Computed values

[optB88-vdW//r2SCAN+rVV10] amorphous Si3N4 with 4.3 NH2 and 4.3 NH per nm², reaction Ru(dmbd)(CO)3 → Ru(dmbd)(CO)2* + CO (Ru(dmbd)(CO)3 = tricarbonyl(2,3-dimethylbutadiene)ruthenium) at a full inhibitor layer of acetic acid (bound by AcOH + NH2* → C2H3O2* + NH3; 4.3 per nm²), less one molecule per cell,, 1.16 nm² cell (remark: not checked against measurements; its edge-sharing tetrahedra may be unusually reactive; one patch of a glass that a learned potential made; the slab has a lower form): adsorbed-product state energy with respect to the isolated reactants = 0.21 eV
[optB88-vdW//rev-vdW-DF2] Sc(CH3)I2* → ScI2* + CH3* on Al/Sc-terminated Al3Sc(111) (remark: this method puts whole depositions too far uphill): reaction energy with each species adsorbed separately = 0.22 eV
[r2SCAN+rVV10//rev-vdW-DF2] the reaction BHOH* → BOH* + H* on W(110) (remark: not checked against measurements): reaction energy with each species adsorbed separately = -0.24 eV
[optB88-vdW//rev-vdW-DF2] MoO2(HCl)NCl* → MoO2NCl* + HCl* on the Mo/N-terminated β-Mo2N(001) surface (remark: this method puts whole depositions too far uphill): reaction energy with each species adsorbed separately = -0.11 eV
[RPBE//r2SCAN+rVV10] Mo(110), with half a layer of O in threefold hollows (2×1), reaction aniline → C6H6N* + H* (by C-H scission, with the H going to the surface's O), 1.12 nm² cell (remark: not checked against measurements): adsorbed-product state energy with respect to the isolated reactants = 1.13 eV
[r2SCAN+rVV10] clean Si(100)-p(2×2) with buckled dimers, reaction Ge2H6 → GeH2(GeH3)* + H*, 1.18 nm² supercell (remark: not checked against measurements): adsorbed-product state energy with respect to the isolated reactants = -2.46 eV
[rev-vdW-DF2] the reaction CCOH* → CCO* + H* on Rh(211) (remark: not checked against measurements): reaction energy with each species adsorbed separately = -0.13 eV
[r2SCAN+rVV10//rev-vdW-DF2] the reaction CH3CHC(O)CHCCHC* → CH2CHC(O)CHCCHC* + H* on Ru(0001) (remark: not checked against measurements): reaction energy with each species adsorbed separately = -0.64 eV
[optB88-vdW//r2SCAN+rVV10] a-SiO2 with an OH site density of 4.1 sites/nm², reaction WF6 → WF5* + F* at a full inhibitor layer of bis(dimethylamino)dimethylsilane (bound by SiMe2(NMe2)2 + H* → SiC4H12N* + C2H7N; 2.1 per nm²), 1.45 nm² supercell (remark: not checked against measurements; a product has no bond to the surface, and might desorb; a surface atom is drawn up, over an unknown barrier; one patch of a glass that a learned potential made; the slab has a lower form): adsorbed-product state energy with respect to the isolated reactants = -0.77 eV
[RPBE//rev-vdW-DF2] SiF2I* dissociation to SiFI* and F* on NiSi(010) with mixed Ni/Si termination (indexed with b < a < c) (remark: not checked against measurements): reaction energy with each species adsorbed separately = -0.56 eV
[HSE06-D3(BJ)//r2SCAN+rVV10] m-ZrO2(-111) hydroxylated with 4.5 bridging OH nm⁻², reaction [C6H6N]* + Ru(tmm)(CO)3 → [C6H6N]Ru(tmm)(CO)2* + CO (Ru(tmm)(CO)3 = tricarbonyl(trimethylenemethane)ruthenium) at a full inhibitor layer of aniline (bound by aniline + OH* → C6H6N* + H2O; 2.3 per nm²), 1.33 nm² supercell (remark: not checked against measurements; the separated products may be too high): E(separated products) − E(separated reactants) = 0.72 eV
[rev-vdW-DF2] the reaction cyclo[C(CH2CH3)CH2CH2CH2CH]* → cyclo[C(CH2CH3)CH2CH2CHCH]* + H* on Co(0001) (remark: not checked against measurements): reaction energy with each species adsorbed separately = -0.16 eV
[r2SCAN+rVV10] Ge-terminated Si(001)-(2×1), clean apart from the reaction site, with Ge as the top atomic layer, reaction SnH2* → Sn* + H2(g) (elimination from an adsorbed fragment; the group's H leaves with one of its own H atoms) bridging the two atoms of one dimer (Ge and Ge), 2.36 nm² surface cell (remark: not checked against measurements; the surface rearranged as it relaxed): reaction energy with products at infinite separation = -0.06 eV, ΔE_rxn (adsorbed products, before desorption) = -0.14 eV, product desorption energy = 0.08 eV
[r2SCAN+rVV10//rev-vdW-DF2] the reaction CH2CH* → C2H2* + H* on Si-terminated hexagonal MoSi2(10-11) (remark: not checked against measurements): reaction energy with each species adsorbed separately = -0.26 eV
[r2SCAN+rVV10//rev-vdW-DF2] CH2CH* dissociation to C2H2* + H* at the (111) surface of platinum (remark: not checked against measurements): reaction energy with each species adsorbed separately = -0.15 eV
[r2SCAN+rVV10//rev-vdW-DF2] the reaction SiH3F* → SiH2F* + H* on Si-terminated PtSi(011) (axes b < a < c) (remark: not checked against measurements): reaction energy with each species adsorbed separately = -1.56 eV